DFT-r2SCAN run on NiRuIr (space group No. 40) finished: interband ε2 (3 eV) = 26, interband ε2 (5 eV) = 7.6